Computed values

compound & space group & system & method & work function [eV] \\
\hline
(010) Ti$_3$C$_2$N surface & Immm & 6.4 Å thick & DFT-PBEsol & 3.77 \\